DFT results

DFT (PBEsol) run on NbW2MoSi8 (Cmmm), (010) surface, 11.9 Å film finished: γ_surf = 2.6 J/m²